Compound, Symmetry, Functional, Cell volume per atom [Å³/atom]
LuRb3Br6, No. 14, r2SCAN+rVV10, 37.2